Computed values

triclinic C8H8BrNO4S in P-1 by r²SCAN+rVV10 shifted to the HSE06 gap => long-wavelength limit of the optical refractive index n_∞ 1.76, high-frequency dielectric constant ε_∞ 3.09, n at 589 nm 1.80, long-wavelength birefringence 0.327, birefringence at 589 nm 0.368, Abbe number V_d 28
trigonal Mg4ZnO4(OH)2 in P-3m1 by r²SCAN+rVV10 shifted to the HSE06 gap => long-wavelength limit of the optical refractive index n_∞ 1.70, high-frequency dielectric constant ε_∞ 2.89, n at 589 nm 1.72, long-wavelength birefringence 0.015, birefringence at 589 nm 0.014, Abbe number V_d 58
rhombohedral BaGeF6 in R-3m by r²SCAN shifted to the HSE06 gap => long-wavelength limit of the optical refractive index n_∞ 1.49, high-frequency dielectric constant ε_∞ 2.21, n at 589 nm 1.49, long-wavelength birefringence 0.018, birefringence at 589 nm 0.018, Abbe number V_d 110
rhombohedral RaThBi2 in R-3m by r²SCAN+rVV10 shifted to the HSE06 gap => long-wavelength limit of the optical refractive index n_∞ 3.88, high-frequency dielectric constant ε_∞ 15.1, n at 589 nm 3.57, long-wavelength birefringence 0.246, birefringence at 589 nm 0.429, photon energy at which the direct absorption coefficient reaches 1 μm⁻¹ 0.83 eV
rhombohedral Sm3DyO6 in R-3 by r²SCAN shifted to the HSE06 gap => long-wavelength limit of the optical refractive index n_∞ 1.92, high-frequency dielectric constant ε_∞ 3.70, n at 589 nm 1.95, long-wavelength birefringence 0.002, birefringence at 589 nm 0.003, Abbe number V_d 42
orthorhombic GdErAg2S4 in Cmm2 by r²SCAN shifted to the HSE06 gap => long-wavelength limit of the optical refractive index n_∞ 2.59, high-frequency dielectric constant ε_∞ 6.71, n at 589 nm 2.80, long-wavelength birefringence 0.091, birefringence at 589 nm 0.096, photon energy at which the direct absorption coefficient reaches 1 μm⁻¹ 2.79 eV
cubic Ca3CdF8 in Pm-3m by r²SCAN shifted to the HSE06 gap => long-wavelength limit of the optical refractive index n_∞ 1.49, high-frequency dielectric constant ε_∞ 2.23, n at 589 nm 1.50, Abbe number V_d 93, photon energy at which the direct absorption coefficient reaches 1 μm⁻¹ 7.93 eV, theoretical onset energy in excess of the band gap E_g 0.61 eV
Ag2RuF6 in P42/mnm by r²SCAN shifted to the HSE06 gap => long-wavelength limit of the optical refractive index n_∞ 1.77, high-frequency dielectric constant ε_∞ 3.13, n at 589 nm 1.84, long-wavelength birefringence 0.026, birefringence at 589 nm 0.044, photon energy at which the direct absorption coefficient reaches 1 μm⁻¹ 3.10 eV
rhombohedral CsCeIn2I6 in R3 by r²SCAN+U shifted to the HSE06 gap => long-wavelength limit of the optical refractive index n_∞ 1.94, high-frequency dielectric constant ε_∞ 3.78, n at 589 nm 2.02, long-wavelength birefringence 0.009, birefringence at 589 nm 0.013, Abbe number V_d 17
tetragonal BaHfSe2S in P4/mmm by r²SCAN+rVV10 shifted to the HSE06 gap => long-wavelength limit of the optical refractive index n_∞ 2.94, high-frequency dielectric constant ε_∞ 8.63, n at 589 nm 3.58, long-wavelength birefringence 0.005, birefringence at 589 nm 0.066, photon energy at which the direct absorption coefficient reaches 1 μm⁻¹ 1.53 eV
triclinic V4OF11 in P1 by r²SCAN+U shifted to the HSE06 gap => long-wavelength limit of the optical refractive index n_∞ 1.73, high-frequency dielectric constant ε_∞ 2.99, n at 589 nm 1.81, long-wavelength birefringence 0.270, birefringence at 589 nm 0.352, Abbe number V_d 9.0
monoclinic K3SbBr2F6 in C2/m by r²SCAN shifted to the HSE06 gap => long-wavelength limit of the optical refractive index n_∞ 1.47, high-frequency dielectric constant ε_∞ 2.16, n at 589 nm 1.49, long-wavelength birefringence 0.016, birefringence at 589 nm 0.017, Abbe number V_d 40